formula; symmetry; system; theory; remark; result
InGaNAs; Pmm2; point defect V_Ga (q = 0), 32-site supercell; optPBE-vdW; -; density of states within about 0.4 eV of the Fermi level 0.208 states/eV per atom
UCoP2; P4/nmm; (100)-oriented surface, d_slab = 3.6 Å; PBEsol+SOC; -; surface energy 1.71 J/m²
Pb3CdSn2Te6; Pm; point defect O_i (q = 0), 24-atom supercell, referenced to the pure elements; DFT-HSE06; doubtful: it includes the strain energy of another functional's geometry; formation energy 0.36 eV
BaZnGa; P-6m2; Si substituting for Ga, 1 in 8; PET-OMat-S (machine-learned potential); -; substitution energy -0.12 eV
Pt2Sn; I4/mmm; -; DFT-r2SCAN; -; "lattice constant a 3.960 Å; lattice constant c 7.372 Å; density 14.62 g/cm³; mean distance to the nearest neighbour 2.705 Å; shortest distance between two atoms 2.705 Å"
Fe5AlSi4; P4/mmm; -; MACE-MPA-0 (machine-learned potential); without LO-TO splitting; highest zone-center phonon frequency 364 cm⁻¹
Sc2C3N6; C2/m; neutral N vacancy (site 1 of 3), 33-atom cell; DFT-r2SCAN; -; "mean outward shift of the defect site's first shell of neighbours -0.270 Å; largest shift of a host atom 0.321 Å"
MnFe4B2P; Fmmm; point defect Cr_Mn, 1 of 4 replaced; DFT-PBEsol; -; "density of states within about 0.4 eV of the Fermi level 0.906 states/eV per atom; spin polarisation near the Fermi level -17.61 %; net spin moment of the cell 29.2 μB; largest spin moment on one atom 1.938 μB"